Within r2SCAN meta-GGA, Mn substituting for Al at the NiAl(110)/Ta-terminated WC-type TaN(0001) coincidence interface (substituting on the most compressed Al site, one solute atom per 1.51 nm², matched at 13:20 surface cells, rotated by 16.1°, TaN strained by 1.5% and -0.6%) (remark: not checked against measurements; an idealized interface, with no sites tried inside the TaN) is found to have a segregation energy from a substitutional site in bulk NiAl (negative if bound) of 0.15 eV. Within binary-encounter-Bethe (BEB) theory on Hartree-Fock orbitals with an ωB97M-V threshold, gaseous FeCpH (name: (cyclopentadienyl)hydridoiron) (remark: not checked against measurements) is found to have a total electron-impact ionization cross section at 10 eV of 0.346 Å². Within r2SCAN meta-GGA, an O atom (bonded to 1 In and 3 Zn; 3.58 Å from the defect) at an O vacancy holding one H (charge -1; as H on metal; the missing O was bonded to 1 In and 2 Zn; nearest metals Zn at 1.7 Å, Zn at 1.9 Å, In at 2.1 Å, Zn at 3.3 Å and Zn at 3.5 Å) in a-InZnO (In:Zn = 1:1) (remark: not checked against measurements; a learned potential made the glass; it may ionize in a larger cell; metals trap two of the electrons, and in HSE06 such forms are almost never as stable as charge +1; without the cell's charged background, about 0.2 eV higher per unit of positive charge; with the core hole its sign may differ) is found to have an initial-state O 1s binding-energy shift (relative to its element's mean in the defect-free film) of -0.22 eV and an initial-state O 1s binding-energy shift (relative to the same atom without the defect) of -0.33 eV. Within ωB97X-D3(BJ), the pre-reaction complex of the gas-phase protolysis TiI4 + CH3SH → Ti(CH3S)I3 + HI (singlet) is found to have an entropy at 298 K and 1 bar relative to the separated reactants of -147.1 J/(mol K) and a total Hirshfeld charge on the first reactant's atoms of -0.21 e. a t-HfO$_2$ (101) slab in vacuum (P42/nmc, 6 cation layers) (indexed on a 3.6 × 3.6 × 5.2 Å cell, with 2 H2O taken up on each face, doped with 2 La for Hf and 1 O vacancy per 45 Å² cell, dopants in the outermost cation layer at the face with the lower vacuum level before doping) was studied in r²SCAN+rVV10 (remark: this method missed its lab check; includes the doped film's leaving its phase; includes a lasting rearrangement of the host; the doped film is only metastable with the dopants in the middle), where its segregation energy from the film's middle (negative if favorable) equals -0.710 eV per La. An O atom (bonded to 2 Ga and 1 Zn at 1.83 to 1.97 Å) (the lower in coupling of 2 such) in a-GaZnO (Ga:Zn = 2:1) (defect-free, quenched sample 4) was studied in r²SCAN with semicore states (remark: such values missed their lab check; a learned potential made the glass), where its quadrupole coupling C_Q of ¹⁷O equals 4.69 MHz. Within BEEF-vdW + harmonic transition-state theory on rescaled rev-vdW-DF2 geometries and vibrations, C in-diffusion at Ni/Si-terminated NiSi(010) (axes b < a < c, 1.7 C atoms/nm², from its most stable site on the surface to that up to 2.15 Å deep) (remark: not checked against measurements; the saddle leads to a state with a displaced host atom) is found to have a log10 of the rate constant in s⁻¹ (200 °C) of -1.4, a log10 of the rate constant in s⁻¹ (300 °C) of 1.1 and a log10 of the rate constant in s⁻¹ (400 °C) of 2.9. zb-AlN:Zn,Mo with Zn on 25% and Mo on 8.33% of cation sites (stress-free, one quasi-random Al32Zn12Mo4N48 cell) was studied in r2SCAN meta-GGA (remark: not checked against measurements), where its lattice constant a equals 4.457 Å. Within r²SCAN on r²SCAN+rVV10 geometries, a Cl atom (in Cl5Si2; bonded to Si, and to Al of the surface) of reacted Si2Cl6 (split into Cl5Si2 (on Al) and Cl (on Al)) on bare Al(111) slab (coverage 0.91 per nm²) (remark: other products may be lower) is found to have a Bader charge of Cl (ground state) of -0.80 e, a Bader charge of Cl (with the core hole, counting its charge) of -0.13 e and an adsorbate's gain of Bader electrons with the core hole (which overstates the charge transfer) of 0.47. Within r²SCAN with HSE06 band edges, substitutional vanadium on the niobium site in ferroelectric lithium metaniobate (R3c) (remark: a charge may not be stable; this method missed its lab check on levels) is found to have a zero phonon line (hole capture at charge -1) of 3.54 eV, a relaxation energy (hole capture at charge -1) of 1.10 eV, a mean phonon energy (hole capture at charge -1) of 74 meV, a lower bound on the Huang Rhys factor (hole capture at charge -1) of 14.7, a classical barrier to nonradiative capture (hole capture at charge -1) of 1.37 eV and an emission width at 300 K (hole capture at charge -1) of 0.71 eV. Within HSE06 hybrid DFT, O-vacancy defect near the interface between Al$_2$O$_3$ and Ge(001) (6.0 Å into the amorphous Al2O3 from interface 2, the lower (001) face of Ge against Al2O3, at a site bonded to 3 Al) (remark: one site in one model; one charge is only metastable; not converged with the cell's size; this method missed its lab check; includes rebonding) is found to have a mass-weighted displacement ΔQ between the charge states (+1/0) of 14.5 amu^½ Å. Within r²SCAN+rVV10, a free-standing (10-10) film of 9 cation layers cut from α (corundum, R-3c) Ga2O3 (indexed on a 5.0 × 5.0 × 13.4 Å cell, bare) (remark: not checked against measurements) is found to have a mean bond length in cation layer 1 (counted from the surface, mean of both faces) of 1.869 Å, a mean bond length in cation layer 2 (counted from the surface, mean of both faces) of 1.984 Å, a mean bond length in cation layer 3 (counted from the surface, mean of both faces) of 1.972 Å, a mean bond length in cation layer 4 (counted from the surface, mean of both faces) of 1.985 Å and a mean bond length in cation layer 5 (counted from the surface, mean of both faces) of 1.984 Å. A Si$_\text{B}$-C$_\text{As}$ pair in cubic boron monoarsenide (charge 0, C3v symmetry, local vibrational mode: the highest of 9) was studied in PBEsol at r²SCAN's lattice, where its harmonic wavenumber (64-site cell, one k-point) equals 744 cm-1. Within HSE06//r²SCAN+rVV10, the removal of one surface atom as AsCl3(g) on GaAs(110) slab with 2.2 HCl per nm² adsorbed on its originally bare surface (1.35 nm² cell) (remark: not checked against measurements; an upper bound) is found to have a removal energy (at the easiest site found, with any ligands taken from the surface) of 5.54 eV. An In atom (with a share of the trapped electrons; neighbours O at 2.12, 2.13, 2.15 and 2.16 Å; nearest metal In at 2.84 Å; 2.08 Å from the defect) at an O vacancy (charge 0; the missing O was bonded to 3 In; nearest metals In at 1.4 Å, In at 2.1 Å, In at 2.2 Å, Ga at 3.1 Å and Zn at 3.3 Å) in non-crystalline In–Ga–Zn oxide with [In]:[Ga]:[Zn] = 2:3:1 was studied in r2SCAN meta-GGA (remark: a learned potential made the glass), where its gain of s electrons in the atom's sphere (relative to the same atom without the defect) equals 0.06. Within optB88-vdW//rev-vdW-DF2, CH$_2$CH$_2$I adsorbed on the Ir(111) surface with 1.9 preadsorbed Cp ligands per nm² (1.61 nm² cell) (remark: the same calculation in rev-vdW-DF2 missed its lab check on clean surfaces; the layer has a lower arrangement that the search missed; the clean surface's cell may differ in width) is found to have a change in adsorption energy from the clean surface (positive if weaker) of 0.21 eV. The Ti_Ru-B_i pair in elemental ruthenium (P6$_3$/mmc) (96-site supercell) was studied in RPBE on rescaled r²SCAN geometries (remark: not checked against measurements; only an order of magnitude, with no vibrational entropy), where its log10 of the equilibrium pairing constant (the pairs' concentration over the product of the lone atoms', all per host atom, in dilute solution at 100 °C) equals 2.9 and its log10 of the equilibrium pairing constant (the pairs' concentration over the product of the lone atoms', all per host atom, in dilute solution at 400 °C) equals 2.2. Within rev-vdW-DF2//r²SCAN+rVV10, the reaction 2 N(surface) + 3 H2O(g) → 3 O(surface) + 2 NH3(g) on initially bare GaN(10-10), after replacing 2 N by 3 O at 2.0 places per nm² (0.99 nm² cell) (remark: not checked against measurements) is found to have a mean reaction energy (from zero up to this coverage) of -3.01 eV and a mean reaction energy (from 1.0 per nm² up to this coverage) of -3.10 eV. The Ni$_\text{Zn}$ defect in Zn$_4$SeS$_3$ (P$\bar{4}$3m) (an ordered alloy) was studied in HSE06 hybrid DFT (remark: this method missed its lab check on levels), where its zero phonon line (hole capture at charge -1) equals 2.13 eV, its relaxation energy (hole capture at charge -1) equals 0.26 eV, its mean phonon energy (hole capture at charge -1) equals 27 meV, its lower bound on the Huang Rhys factor (hole capture at charge -1) equals 9.6, its classical barrier to nonradiative capture (hole capture at charge -1) equals 3.32 eV and its emission peak if radiative (hole capture at charge -1) equals 1.87 eV. Within RPBE//r²SCAN+rVV10, the etch step *TiF + HCl(g) → *TiF-Cl + H (on 1 O), where Cl is shared with Ti (HCl splitting its H-Cl bond) on fluorinated anatase TiO2(101), with 5.2 terminal F and 5.2 bridging F per nm² (at a site with one Ti that starts bonded to O at 1.86, O at 1.93, O at 1.93, O at 1.96, O at 2.00 and F at 1.98 Å, 1.16 nm² cell) (remark: not checked against measurements; a lower path may exist) is found to have an activation barrier (from the adsorbed state) of 2.45 eV, a transition-state energy (relative to the separated reactants) of 2.53 eV, a reverse barrier of 0.47 eV and an overall barrier (largest rise from any state to a later one) of 2.53 eV. The Sb$_\text{Al}$ defect in rhombohedral perovskite lanthanum aluminium oxide (in its lowest form at each charge) was studied in HSE06 hybrid DFT (remark: rough, as the host's stress is far from linear; not checked against measurements), where its change in formation energy at a hydrostatic volume change of -1.5% (charge 0) equals 445 meV, its change in formation energy at a hydrostatic volume change of +1.5% (charge 0) equals -434 meV and its change in formation energy at +2% biaxial strain in the (001) plane (charge 0) equals -1250 meV. the reaction Al(C2H5)2(EtCp)* → Al(C2H5)2* + (EtCp)* on Al-terminated Ni2Al3(10-11) was studied in optB88-vdW//rev-vdW-DF2 (remark: this method puts whole depositions too far uphill; an adsorbate's ring lies on the surface, and has nearly left its metal), where its reaction energy (each species adsorbed separately) equals -0.50 eV. Within r²SCAN on r²SCAN+rVV10 geometries, an O atom (in C8H10O2Ru; bonded to C; the higher in binding energy of 2 such) of the adsorbed product of the step Ru(dmbd)(CO)3 → Ru(dmbd)(CO)2* + CO* (dmbd = 2,3-dimethylbutadiene) on p(2×2)-O/Pt(111) (0.25 ML, fcc hollow) (coverage 0.94 per nm²) (remark: the program warned about the relaxation's electronic state; the product may have lower forms) is found to have a Bader charge of O (ground state) of -1.14 e, a Bader charge of O (with the core hole, counting its charge) of -0.73 e and an adsorbate's gain of Bader electrons with the core hole (which overstates the charge transfer) of 0.84. The recoil ejection of F from the surface of Si(100)(2×1) with H–Si–Si–H dimers after taking up 3.4 × 10¹⁴ HF/cm² (kick along the outward normal to the F atom, which has 1 F-Si bond to the surface and is outermost, 1.18 nm² cell at 0 K) was studied in r²SCAN molecular dynamics (remark: this method missed its lab check on differences between elements' cohesive energies; may be off, as the trajectory didn't conserve energy well), where its threshold recoil energy (at which the F leaves as F3Si) equals 5.85 eV.